Calculated properties

We ran DFT (PBEsol) on the lead tantalum oxide Pb₂Ta₂O₇ (space group Fd3̄m) (in the Cd₂Ta₂O₇ lattice) and found that its average nearest-neighbor distance is 2.037 Å and its mean distance between the lead site and the 2 closest atoms is 2.247 Å.

We ran DFT (PBEsol) on a nanosheet of MnPTe₃ (+1.5% equibiaxial in-plane strain) and found that its calculated band gap is 0.00 eV.

When the Yb-Pd-Pb compound YbPd₂Pb₂ (space group I4/mmm) (at 4.5 GPa) is calculated with DFT (PBEsol), the average DOS within approximately ±0.2 eV of the Fermi level is 0.431 states/eV per atom.

We ran DFT (PBE) on MoGeSi (space group P2₁/m) (uniaxial strain ε = +3% along [100]) and found that its average DOS within approximately ±0.4 eV of the Fermi level is 0.155 states/eV per atom, its energy difference ΔE with respect to the unstrained lattice is 10.64 meV/atom and its uniaxial stress σ (positive in tension) is 7.366 GPa.

When NaCl-type LaTe (biaxially strained by -0.75% in the (110) plane) is calculated with PET-OMat-S (machine-learned potential), the energy difference ΔE with respect to the unstrained lattice is 0.951 meV/atom and the average in-plane stress (σ_xx + σ_yy)/2 (tensile > 0) is -0.611 GPa.

When hcp Rh (uniaxial strain ε = -0.5% along [0001]) is calculated with DFT (PBE), the average DOS within approximately ±0.2 eV of the Fermi level is 1.740 states/eV per atom, the energy difference ΔE with respect to the unstrained lattice is 0.229 meV/atom and the uniaxial stress σ (positive in tension) is -1.532 GPa.

We ran PET-OMat-S (machine-learned potential) on the tantalum vanadium chromium carbide TaVCrC (space group P3̄m1) (at 12 GPa) and found that its mean atomic volume is 11.9 Å³ per atom.

We ran DFT (PBE) on ordered Ca₀.₅Sr₀.₅HfO₃ (space group Amm2) and found that its CBM effective mass is 0.83 m₀.